First-principles data

Q: What does PET-OMAD-S (machine-learned potential) give for InRbTe₂ (space group I4/mcm, no. 140) (remark: without LO-TO splitting)?
A: The highest-frequency Γ mode without LO–TO splitting is 182 cm-1.

Q: What does GLLB-SC give for ilmenite-type magnesium metagermanate (space group R-3, no. 148) (at 8 GPa)?
A: The effective mass of electrons is 0.42 m0.

Task: estimate the PET-OMAD-S (machine-learned potential) result for ordered Sr₀.₅Ca₀.₅F₂ (space group P4/mmm, no. 123).
Answer: bulk modulus B_0 78 GPa

Task: estimate the DFT (PBEsol) result for TiNi2Sn (space group Fm-3m) (at 2 GPa).
Answer: calculated band gap E_g 0.00 eV
Experimentally, TiNi2Sn (Heusler, Fm-3m) at ambient pressure has a band gap of 0 eV (a metal, no gap).

Q: What does PET-OMAD-S (machine-learned potential) give for wurtzite InSb (space group P63mc) (started as wurtzite)?
A: The formation energy is -0.07 eV/atom.
Measurements on InSb (cubic, F-43m) find a formation enthalpy of -30.5 kJ/mol (298 K).

Task: estimate the DFT (PBEsol) result for GaScInN3 (space group I4mm).
Answer: volume per atom 11.2 Å³/atom

Task: estimate the PBEsol on HSE06 bands + SOC result for GaAl2BN4 (space group I-42m) (-0.8% biaxial strain in the (100) plane).
Answer: isotropic average of the electron mobility at room temperature 623.1 cm²/(V s), average electron mobility μ_e parallel to the strain plane at room temperature 565.1 cm²/(V s), electron mobility perpendicular to the strained plane at room temperature 739.1 cm²/(V s), μ_h (300 K, directional average) 60.14 cm²/(V s), ⟨μ_h⟩ in the strained plane (300 K) 63.93 cm²/(V s) and hole mobility perpendicular to the strained plane at room temperature 52.55 cm²/(V s)

Task: estimate the DFT (PBEsol) result for AlBP2 (space group P-4m2) (-1.5% biaxial strain in the (110) plane).
Answer: volume per atom 15.4 Å³/atom